Computed values

crystal, space group, theory, remark, result
Pd8Sn2Te, I4/mmm, r2SCAN, -, small-sphere absorption in water over the 400–700 nm range 21 μm²/μm³; small-sphere absorption in water over the 700–1350 nm range 4.8 μm²/μm³
Li2PbMgCl6, R3, HSE06, -, theoretical Eg 5.16 eV
Cs3CrO4, C2, r2SCAN+U shifted to the HSE06 gap, -, long-wavelength limit of the optical refractive index n∞ 1.76; ion-clamped dielectric constant 3.11; refractive index at 589 nm 1.81; Δn(λ → ∞) 0.017; optical birefringence at 589 nm 0.029; absorption threshold for vertical transitions at α = 1 μm⁻¹ 2.47 eV
La5Ag, P4/mmm, r2SCAN, -, cell volume per atom 34.9 Å3/atom
LiNb4O6, Pmmm, r2SCAN, "metallic, and in good metals electrons carry most of the heat", "bulk modulus divided by modulus of rigidity 2.06; longitudinal speed of sound 7.59 km s⁻¹; transverse sound velocity 4.12 km s⁻¹; vm 4.60 km s⁻¹; Debye temperature 585 K; κL,min 1.6 W/m·K"
Ba6AgAu2N, R3, r2SCAN, -, bulk modulus K 23 GPa
CaCl2, P42/mnm, r2SCAN+rVV10, -, calcium electric field gradient (Vzz) 0.75 ×10²¹ V/m²; asymmetry parameter of the electric field gradient at Ca 0.86; magnitude of CQ(Ca) 0.738 MHz; maximum calcium nuclear quadrupole resonance (NQR) frequency 0.146 MHz; chlorine electric field gradient (Vzz) -4.49 ×10²¹ V/m²; asymmetry parameter of the electric field gradient at Cl 0.41
Sr5Zn2Al, I4/mcm, r2SCAN, -, average partial charge on strontium by Bader partitioning 1.18 e; average partial charge on zinc by Bader partitioning -1.51 e; average partial charge on aluminum by Bader partitioning -2.87 e
Ca2Pt3Si, P63/mmc, r2SCAN, -, bare Drude plasma energy 3.66 eV; lowest bare plasma energy over all polarisations 2.57 eV; lowest plasmon frequency 12.67 eV; plasmonic figure of merit −ε′/ε″ at 633 nm 0.18; solar absorptance of an opaque sample 41 %; T_lum (film thickness 10 nm) 30 %
Rb2Sc2UTe6, C2/m, r2SCAN+rVV10, -, magnetic moment 0.00 μB/atom
BaPdF5, P-1, r2SCAN+SOC, -, spin splitting of the valence band 0.00 meV; valence-band spin-splitting coefficient α 0.00 eV Å; conduction-electron spin splitting 0.00 meV; spin-splitting strength α in the conduction band 0.00 eV Å
Y5Zr, Cm, r2SCAN, -, theoretical Eg 0.00 eV
Mg5Pt6Au, Immm, r2SCAN, -, electronic density of states at the Fermi level N(EF) 0.26 per eV per atom
TbCuSb2, P4/nmm, r2SCAN, -, density of states at the Fermi energy including spin-orbit interaction 0.31 per eV per atom
LaRuGa, P4/nmm, r2SCAN, "metallic, and in good metals electrons carry most of the heat", "bulk modulus divided by modulus of rigidity 2.35; longitudinal speed of sound 3.62 km s⁻¹; transverse sound velocity 1.89 km s⁻¹; vm 2.11 km s⁻¹; Debye temperature 221 K; κL,min 0.51 W/m·K"
Cu2P8Se3I2, Pbcm, r2SCAN+rVV10 shifted to the HSE06 gap, -, long-wavelength limit of the optical refractive index n∞ 2.63; ion-clamped dielectric constant 6.94; refractive index at 589 nm 2.91; Δn(λ → ∞) 0.087; optical birefringence at 589 nm 0.141; absorption threshold for vertical transitions at α = 1 μm⁻¹ 2.35 eV
LiBC2O4F2·2H2O, P21/c, r2SCAN+rVV10 shifted to the HSE06 gap, -, absorption threshold for vertical transitions at α = 1 μm⁻¹ 5.38 eV; theoretical absorption onset relative to the band gap 0.24 eV; absorption threshold for vertical transitions at α = 10 μm⁻¹ 6.75 eV; α_direct at λ = 589 nm 0.00 per μm; ideal solar cell efficiency for a 0.5 μm thick absorber with direct absorption only 0.0 %
C26H18Br2N2Ni, P-1, r2SCAN+rVV10, -, electron band mass 12.00 m₀
Y5Ta2C7, Cmmm, r2SCAN, -, Y 4d electron count per atom (filled states) 1.9; centroid of the occupied Y 4d PDOS (EF = 0) -2.80 eV; Ta 5d electron count per atom (filled states) 3.6; centroid of the occupied Ta 5d PDOS (EF = 0) -2.91 eV; C 2p electron count per atom (filled states) 3.3; centroid of the occupied C 2p PDOS (EF = 0) -3.41 eV
C30H24Cl2CuN4O2, P-1, HSE06, -, theoretical smallest direct gap 2.49 eV
Mg3Pt12Ga, P4/mmm, r2SCAN, -, plasma energy 4.89 eV; rms electron group velocity at EF 4.08 ×10⁵ m/s; ρλ 9.12 ×10⁻¹⁶ Ω m²; minimum plasma energy ħω_p 4.04 eV; largest principal value of ωp 5.27 eV; product of resistivity and electron mean free path along the most favourable axis 7.95 ×10⁻¹⁶ Ω m²
MgPdF4, Cmmm, r2SCAN, -, bulk modulus K 103 GPa
CaCoHf2N4, Cmcm, r2SCAN, -, electron band mass 1.10 m₀
K2TaTe3O12, R-3m, r2SCAN, -, potassium electric field gradient (Vzz) -0.12 ×10²¹ V/m²; asymmetry parameter of the electric field gradient at K 0.00; magnitude of CQ(K) 0.173 MHz; maximum potassium nuclear quadrupole resonance (NQR) frequency 0.087 MHz; tantalum electric field gradient (Vzz) -6.67 ×10²¹ V/m²; asymmetry parameter of the electric field gradient at Ta 0.00